Calculated properties

cubic NiSe₂, in the CuSe₂ lattice | vdW-DF-cx | density of states within about 0.4 eV of the Fermi energy: 0.676 states/eV per atom
rhombohedral Co₈Ge₅Si₃ (space group R3), shear strain of +6.75% between the [0001] and [1-100] directions | RPBE | density of states within about 0.4 eV of the Fermi energy: 0.474 states/eV per atom